DFT results

Q: What does DFT (PBE) give for ErS [P63/mmc]?
A: The magnetization M is 1.18 Bohr magnetons per atom.

Q: What does MACE-MPA-0 (machine-learned potential) give for Heusler Rh2CuSn (+3.6% (001) biaxial strain)?
A: The ΔE vs. the undeformed cell is 15.89 meV atom⁻¹ and the average in-plane stress (tensile positive) is 5.130 GPa.

Q: What does rev-vdW-DF2 give for La2GeBr2 [R-3m]?
A: The bulk modulus B is 25 GPa.

Q: What does mBJ give for WMoS2Se2 [Cm] (+2.4% uniaxial deformation along [001])?
A: The orientationally averaged effective hole mass (harmonic average) is 0.708 m₀.

Q: What does DFT (PBEsol) give for Zr4In2CN [P-3m1]?
A: The crystallographic density Dx is 7.353 g cm⁻³, the average nearest-neighbor distance is 2.478 angstrom, the a-axis lattice constant is 3.313 angstrom, the cell parameter along the c axis is 14.74 angstrom and the mean distance between the zirconium site and the 3 closest atoms is 2.267 angstrom.

Task: estimate the DFT (PBE) result for ordered Ge0.25Si0.75 [P3m1] (fixed SnSi3 cell).
Answer: frequency of the lowest Γ-point optical mode (negative values denote imaginary frequencies) 99.89 cm-1

Task: estimate the DFT-LDA result for Hg2AsBr [R3m].
Answer: density of states N(E) averaged over approximately EF ± 0.2 eV 0.150 states/eV per atom

Task: estimate the DFT (PBE) result for wurtzite CdTe [P63mc] (remark: doubtful).
Answer: average high-frequency dielectric constant 8.667 and directionally averaged long-wavelength refractive index 2.944
In the lab, CdTe (F-43m) shows an electronic permittivity of 7.3 and a refractive index of 2.67 (at 2000 nm).

Q: What does DFT (PBEsol) give for ilmenite-type ZnSiO3?
A: The crystallographic density Dx is 5.189 g cm⁻³, the average nearest-neighbor distance is 1.823 angstrom, the a-axis lattice constant is 4.775 angstrom, the cell parameter along the c axis is 13.76 angstrom and the minimum distance from Zn to any other atom is 1.976 angstrom.
When it is measured, the density is 5.253 g/cm³ (ilmenite, X-ray density, powder X-ray diffraction) and a = 4.746, c = 13.757 Å (ilmenite).

Q: What does PET-MAD-S 1.6 (machine-learned potential) give for Ge3Hf3N8 [Pm] (remark: without LO-TO splitting)?
A: The highest-frequency Γ mode without LO–TO splitting is 905 cm-1.

Task: estimate the LDA (VWN) result for calomel (HgCl).
Answer: theoretical Eg (direct) 2.913 eV

Task: estimate the MACE-MPA-0 (machine-learned potential) result for PtCuAl2 [P4mm] (remark: without LO-TO splitting).
Answer: highest-frequency Γ mode without LO–TO splitting 311 cm-1

Q: What does SevenNet-l3i5 (machine-learned potential) give for Zn2GaAl3O8 [Cm]?
A: The ΔHf is -2.26 eV atom⁻¹.

Q: What does DFT (PBEsol) give for BaFCl [P4/nmm] (+0.75% (001) biaxial strain)?
A: The conduction-band effective mass is 0.55 m₀.

Q: What does AM05 give for RuSe2 [Pa-3] (remark: doubtful: the gap is so narrow that the bands may be crossed or inverted)?
A: The theoretical bandgap is 0.04 eV.
When it is measured, the optical gap is 1.0 eV (pyrite, polycrystal).

Task: estimate the DFT (r2SCAN) result for InGaTe2 [I222].
Answer: theoretical bandgap 0.30 eV

Task: estimate the PBE+U result for RbNaVO3 [Cmcm].
Answer: a-axis lattice constant 5.945 angstrom, cell length b 11.12 angstrom and cell parameter along the c axis 5.589 angstrom

Task: estimate the DFT (PBE) result for LiSbTe2 [R3m].
Answer: ΔHf -0.35 eV atom⁻¹

Task: estimate the DFT-LDA result for ZnSbBiO [P4/nmm] (at p = 3 GPa).
Answer: average volume per atom 19.0 Å³/atom

Task: estimate the DFT (PBEsol) result for a two-dimensional crystal of ordered NbS0.5Se1.5 (fixed Re2SSe3 cell).
Answer: theoretical bandgap 0.00 eV

Q: What does optB86b-vdW give for hcp Ru?
A: The frequency of the lowest Γ-point optical mode (negative values denote imaginary frequencies) is 192.2 cm-1.

Q: What does rev-vdW-DF2 give for Sn2C3 [R3m]?
A: The density of states N(E) averaged over approximately EF ± 0.2 eV is 0.156 states/eV per atom.

Task: estimate the DFT (PBEsol) result for Ga2AlPAs2 [Cm] (-2% (001) biaxial strain).
Answer: d_max from Ga to its first coordination shell 2.440 angstrom and εzz (z normal to the (001) plane) 1.554 %

Q: What does optB88-vdW give for a sheet of ZrSSe (+2% biaxial strain in its plane)?
A: The orientationally averaged effective hole mass (harmonic average) is 0.223 m₀, the ΔE vs. the undeformed cell is 8.153 meV atom⁻¹ and the average in-plane stress σ2D (+ tensile, − compressive) is 1.595 N/m.

Q: What does WC give for InGa5N6 [Cm] (+2% uniaxial strain along [001])?
A: The theoretical bandgap is 1.06 eV.

Task: estimate the DFT (PBE) result for MnFePtNi [Pmmm].
Answer: crystallographic density Dx 11.52 g cm⁻³, average nearest-neighbor distance 2.630 angstrom, a-axis lattice constant 3.656 angstrom, cell length b 3.782 angstrom, cell parameter along the c axis 3.800 angstrom and mean distance between the iron site and the 12 closest atoms 2.649 angstrom

Q: What does PBE+D3(BJ) give for WSeS [P-3m1] (+1.2% uniaxial deformation along [1-100])?
A: The average volume per atom is 18.7 Å³/atom.

Task: estimate the PW91 result for NaLiBa6N2 [P-6m2] (+2% (0001) biaxial strain).
Answer: density of states N(E) averaged over approximately EF ± 0.2 eV 0.750 states/eV per atom

Task: estimate the PET-OMAD-S (machine-learned potential) result for TiPtSi2 [Pm] (remark: without LO-TO splitting).
Answer: highest-frequency Γ mode without LO–TO splitting 398 cm-1

Task: estimate the DFT (PBE) result for ordered Sn0.5Ge0.5 [Cm] (-0.5% (001) biaxial strain).
Answer: a-axis lattice constant 6.143 angstrom, cell length b 5.588 angstrom, cell parameter along the c axis 11.13 angstrom, crystallographic density Dx 6.650 g cm⁻³, average nearest-neighbor distance 2.766 angstrom and min. Ge–1NN distance 2.688 angstrom

Task: estimate the DFT (PBEsol) result for ScInGa2Al2N6 [Cm] (+0.5% (100) biaxial strain).
Answer: average volume per atom 12.2 Å³/atom

Q: What does AM05 give for Ag2ZnGeS4 [I-4] (-1.5% (001) biaxial strain)?
A: The theoretical bandgap is 1.01 eV.
In the lab, unstrained Ag2ZnGeS4 (phase not stated) shows a band gap of 2.5 eV (powder).